formula & symmetry & case & functional & remark & formation energy of the highest transition state for V migration, referenced to bulk V [eV] \\
\hline
HfB2 & P6/mmm & interstitial vanadium diffusion & optB86b-vdW on r2SCAN geometries & not checked against measurements; may not be converged with the cell's size & 12.02 \\